ωB97M-V//ωB97X-D3(BJ) run on gas-phase dissociation IrMeCl⁺ → IrMe⁺ + Cl (remark: not checked against measurements) finished: reaction energy for dissociation at 0 K = 3.02 eV